Computed values

compound	system	method	remark	ionization energy [eV]
MnCdCl4	2D sheet	PBEsol	-	6.27
MoSeTe	2D sheet	r2SCAN	doubtful	4.89
Pt2SSe3	2D sheet, biaxially strained in plane by -2%	LDA	doubtful	5.53
Cu2MoS4	sheet	PBE	-	5.64